DFT results

BLYP run on Nb2CrIr (P4/mmm) finished: density of states within about 0.4 eV of the Fermi level = 0.764 states/eV per atom
optB88-vdW run on MoPdCo2Ge2 (P4mm) (remark: doubtful: it includes the strain energy of another functional's geometry) finished: formation energy = -0.06 eV/atom
PBEsol+D3(BJ) run on Cs3CuAgI (P4/mmm), 1 + 1 superlattice (remark: doubtful: it includes the strain energy of another functional's geometry) finished: formation energy = -0.30 eV/atom
DFT (PBEsol) run on Ni4CuAgPb2 (Pmm2), superlattice period 1 + 1 finished: formation energy = 0.15 eV/atom
DFT (PBEsol) run on CoNiFe2 (Imm2) finished: density = 8.946 g/cm³, mean distance to the nearest neighbour = 2.434 Å, lattice constant a = 2.434 Å, lattice constant b = 8.128 Å, lattice constant c = 4.302 Å, mean distance from Fe to its 12 nearest neighbours = 2.469 Å
HSE06+BSE run on CaMgSbI, two-dimensional crystal finished: binding energy of the lowest direct exciton = 0.463 eV
DFT (PBEsol) run on CsKRbAu3As2 (R3m), 1 + 1 superlattice finished: volume = 28.9 Å³/atom
r2SCAN meta-GGA run on BaSrMgZnSi2 (Pmm2), superlattice period 1 + 1 finished: volume = 25.7 Å³/atom
r2SCAN meta-GGA run on SrCuP (P-6m2) finished: lattice constant a = 4.072 Å, lattice constant c = 4.338 Å, density = 4.856 g/cm³, mean distance to the nearest neighbour = 2.633 Å, mean distance from Cu to its 3 nearest neighbours = 2.351 Å
PBEsol+DMFT run on Ti3Ag (Pm-3n) finished: largest lasting moment of a d shell in the paramagnet = 0.281 μB, largest instantaneous moment of a d shell = 1.689 μB, mass enhancement of the quasiparticles = 1.277
r2SCAN meta-GGA run on SrMgCu2 (P4/mmm) finished: formation energy = 0.06 eV/atom
PET-OMat-S (machine-learned potential) run on CoRu2Sb (P4/mmm) (remark: not the ground state) finished: elastic constant C44 = 99.64 GPa, highest zone-centre vibration of the computed cell = 231.4 cm⁻¹, Poisson's ratio (Hill average) = 0.331, longitudinal speed of sound in a polycrystal = 5.085 km/s, transverse speed of sound in a polycrystal = 2.557 km/s, elastic Debye temperature = 348.0 K